Computed values

r²SCAN predicts that Ru3Si2W (110) [P4/mmm, tetragonal] has a γ_surf of 2.4 J/m^2.
r²SCAN predicts that the (011) surface of SrMgP2O7 [P21/c] has a γ_surf of 0.8 J/m^2.
r²SCAN+rVV10 predicts that zinc blende BiGa (100) [F-43m, cubic] has a γ_surf of 0.6 J/m^2.
r²SCAN gives pyrochlore Lu2O7Sn2 (110) a γ_surf of 1.4 J/m^2.